Calculated properties

Compound & Symmetry & Method & Result \\
\hline
LiMgAs & F-43m & HSE06 & computed band gap 1.94 eV \\
Sr3GeO5 & I4cm & r2SCAN & energy of formation -2.77 eV per atom \\
AgMnCl3 & R-3 & r2SCAN+U & volume 22.9 Å³ per atom \\
ZrIBr & Pnma & r2SCAN+rVV10 & energy of formation -1.28 eV per atom \\
AuGaBi & Cmce & PBE & net moment 0.00 μB per atom \\
Sb4Si3S12 & R3 & r2SCAN & net moment 0.00 μB per atom \\
Mn3Pt2Sn2 & I-42d & r2SCAN & net moment 1.86 μB per atom \\
YNiGa3Ge & I4mm & r2SCAN & bulk modulus 93 GPa \\